Simulation summary

Ga4Al3P2As5 (space group Imm2) was studied in r2SCAN meta-GGA, where its effective mass of electrons equals 0.23 m₀. rhombohedral MgCd2Sn2S5 (space group R-3m) was studied in DFT-LDA (remark: doubtful: the gap is so narrow that the bands may be inverted), where its effective mass of electrons equals 0.22 m₀. rhombohedral SrPtCl6 (space group R-3m) was studied in mTASK (remark: doubtful), where its effective mass of electrons equals 0.43 m₀. tetragonal HfTa2WO10 (space group P4) (at 10 GPa) was studied in DFT (PBEsol), where its effective mass of electrons equals 2.56 m₀. C18H10Cl2As2 (space group P21/c) was studied in DFT-LDA, where its effective mass of electrons equals 2.57 m₀. monoclinic Mg2Cu4SiGeS6Se2 (space group Cm) (at 15 GPa) was studied in DFT (PBEsol), where its effective mass of electrons equals 0.40 m₀. rhombohedral Cd3HgZn3S7 (space group R3m) was studied in DFT-LDA, where its effective mass of electrons equals 0.12 m₀. Within r²SCAN+D4, monoclinic C18H10Te2 (space group P21/c) is found to have an effective mass of electrons of 3.47 m₀. Within r²SCAN+D3(BJ)-ATM, monoclinic C6H6O4 (space group P21) (at 4 GPa) is found to have an effective mass of electrons of 1.80 m₀. Within HSE06+D3, tetragonal CH4N2Se (space group P-421m) (+2% biaxial strain in the (001) plane) is found to have an effective mass of electrons of 1.87 m₀. Within HSE06 hybrid DFT, trigonal Li2Ta2SeTe3 (space group P3m1) (at 1 GPa) is found to have an effective mass of electrons of 0.40 m₀. tetragonal Mg4S2SeTe (space group P4/mmm) was studied in HLE17, where its effective mass of electrons equals 0.34 m₀. Within mBJ, monoclinic Ba2InGaO5 (space group Cm) (-0.5% biaxial strain in the (001) plane) is found to have an effective mass of electrons of 0.45 m₀. Within MS2, tetragonal In4C2SSe (space group I-4) is found to have an effective mass of electrons of 0.06 m₀. RhTeCl (space group C2/m) (+3.6% shear strain between [001] and [010]) was studied in r²SCAN+rVV10 (remark: doubtful), where its effective mass of electrons equals 0.46 m₀. β-CuCNS (space group R3m) (+1.6% uniaxial strain along [11-20]) was studied in HSE06 hybrid DFT, where its effective mass of electrons equals 0.51 m₀. Within DFT (PBEsol), hexagonal LiNbO2 (space group P63/mmc) (-3.6% uniaxial strain along [11-20], other dimensions held) is found to have an effective mass of electrons of 1.33 m₀. Within r2SCAN meta-GGA, monoclinic Ba2SiO4 (space group P21/m) (-3.6% biaxial strain in the (100) plane, other dimensions held) is found to have an effective mass of electrons of 1.25 m₀. Within TM, tetragonal CTe2 (space group P42/mnm) (at 0.5 GPa) is found to have an effective mass of electrons of 0.57 m₀. orthorhombic ScGeNO2 (space group I212121) was studied in DFT (PBEsol), where its effective mass of electrons equals 0.52 m₀. Within PBEsol+SOC, rhombohedral Na3ScCl6 (space group R3) (remark: doubtful) is found to have an effective mass of electrons of 5.64 m₀. Within r2SCAN meta-GGA, monoclinic PbCd3S4 (space group Pm) (+2.25% biaxial strain in the (001) plane, other dimensions held) is found to have an effective mass of electrons of 0.30 m₀. Within BEEF-vdW, RbLuTe2 (space group P63/mmc) is found to have an effective mass of electrons of 0.50 m₀. Within HSE06 hybrid DFT, BaCaScNbO6 (space group R3) (on the lattice of BaSrScNbO6) is found to have an effective mass of electrons of 1.11 m₀. Within DFT (PBEsol), orthorhombic CaAsP (space group Pna21) is found to have an effective mass of electrons of 0.80 m₀. orthorhombic H3GaNF3 (space group Aem2) (+0.75% biaxial strain in the (010) plane) was studied in DFT (PBEsol), where its effective mass of electrons equals 0.54 m₀. ScCa2TaO6 (space group Fm-3m) was studied in BEEF-vdW, where its effective mass of electrons equals 0.59 m₀. Within WC, AuGaOS (space group P21/c) is found to have an effective mass of electrons of 0.70 m₀. tetragonal K2SrTa2O7 (space group I4/mmm) was studied in r2SCAN meta-GGA, where its effective mass of electrons equals 0.46 m₀. Within r²SCAN+D3(BJ), WMo2Se6 (space group P-6m2) (+1.5% biaxial strain in the (0001) plane) is found to have an effective mass of electrons of 0.70 m₀. Cs3ScF6 (space group Fm-3m) was studied in HSE06 hybrid DFT, where its effective mass of electrons equals 0.46 m₀. trigonal Na2BeGeP2 (space group P3m1) was studied in SCAN, where its effective mass of electrons equals 0.40 m₀.